| Formula | Case | Theory | Remark | Result |
|---|---|---|---|---|
| pristine tantalum (110) substrate | surface Ta atom (bonded to 9 Ta, and to N of the adsorbate; 0.1 Å above the adsorbate-free surface's top heavy atom; one of 2 alike) beside adsorbed atomic N, adsorption density 0.81 nm⁻² | PBEsol ΔSCF on r2SCAN+rVV10 geometries | - | core-level Ta 4f7/2 binding energy (from the Fermi level, calibrated to one measured line) 22.02 eV; core-level Ta 4f7/2 binding-energy shift (relative to the substrate's own line) 0.45 eV |
| bare cubic TaN(100), distorted | surface Ta atom (bonded to 5 N, and to O of the adsorbate; 0.4 Å below the adsorbate-free surface's top heavy atom) beside intact adsorbed acetone, coverage 0.65 per nm² | r2SCAN ΔSCF on r2SCAN+rVV10 geometries | its lab check passed, but had no case like this; the thin slab distorts; the surface is metastable, as it has a lower form; the slab is probably too thin, so it may be 0.4 eV off; its calibration, in a metal, may not carry over | core-level Ta 4f7/2 binding energy (from the Fermi level, calibrated to one measured line) 24.22 eV |
| bare C54-TiSi2(001) | Ta atom (bonded to 4 N, and to 2 Si of the surface) of intact adsorbed Ta(NtBu)(NEt2)3, coverage 0.64 per nm² | RPBE ΔSCF on r2SCAN+rVV10 geometries | its lab check passed, but had no case like this; the thin slab distorts; the surface is metastable, as it has a lower form; partly dissociated, with a bond stretched by over 18%; its calibration, in a metal, may not carry over; at best metastable, as a reacted form is lower; a bond of the surface opens; less sure for a transition metal in a compound | core-level Ta 4f7/2 binding energy (from the Fermi level, calibrated to one measured line) 23.70 eV |
| (101) face of alpha-cristobalite SiO2 carrying 4.9 hydroxyls per square nanometre as single silanols | Ta atom (in Cl3H2NTa; bonded to N and 3 Cl, and to 2 O of the surface) of the adsorbed product of the step O-TaCl4* + NH3 → O-TaCl3(NH2)* + HCl (earlier: TaCl5 binds at O-H and loses Cl as HCl), adsorption density 0.61 nm⁻² | PBEsol ΔSCF on r2SCAN+rVV10 geometries | its lab check passed, but had no case like this; its calibration, in a metal, may not carry over; the product may have lower forms; less sure for a transition metal in a compound | core-level Ta 4f7/2 binding energy (from the vacuum level of the adsorbate-free surface, calibrated to one measured line) 32.08 eV |